When Y2FeNiGe4 (Amm2, No. 38) is calculated with MACE-MPA-0 (machine-learned potential), the volume is 18 Å³/atom.

We ran HSE06 on the (100) facet of ordered Mg0.2Zn0.8Se (I-4, No. 82) (4.5 Å thick layer) and found that its electron affinity is 3.5 eV.